Calculated properties

r²SCAN + SOC gives holes in K4Ru(NO2)6 (R-3) (remark: The holes are so heavy that they may hop rather than move in bands, which the calculation assumes) a Seebeck coefficient at 600 K (doping 1e+18 per cm³) of 790 μV/K, a Seebeck coefficient at 600 K (doping 1e+19 per cm³) of 592 μV/K, a Seebeck coefficient at 600 K (doping 1e+20 per cm³) of 394 μV/K and a Seebeck coefficient at 600 K (doping 1e+21 per cm³) of 198 μV/K.
HSE06 + SOC gives holes in Cd3ZnO4 (P-43m) a Seebeck coefficient at 600 K (doping 1e+18 per cm³) of 773 μV/K, a Seebeck coefficient at 600 K (doping 1e+19 per cm³) of 575 μV/K, a Seebeck coefficient at 600 K (doping 1e+20 per cm³) of 378 μV/K and a Seebeck coefficient at 600 K (doping 1e+21 per cm³) of 188 μV/K.
HSE06 + SOC gives holes in ZnWO4 (C2/c) a Seebeck coefficient at 600 K (doping 1e+18 per cm³) of 726 μV/K, a Seebeck coefficient at 600 K (doping 1e+19 per cm³) of 528 μV/K, a Seebeck coefficient at 600 K (doping 1e+20 per cm³) of 332 μV/K and a Seebeck coefficient at 600 K (doping 1e+21 per cm³) of 151 μV/K.
HSE06 + SOC gives conduction electrons in CuHg2InS4 (Pmn21) a Seebeck coefficient at 600 K (doping 1e+18 per cm³) of -292 μV/K and a Seebeck coefficient at 600 K (doping 1e+19 per cm³) of -125 μV/K.